{"formula": "Y3Co2Sn3", "sg": "P-1", "case": "Pb substituting for Sn (3-fold site), 1 in 12", "xc": "MACE-MPA-0 (machine-learned potential)", "substitution energy [eV]": 0.77}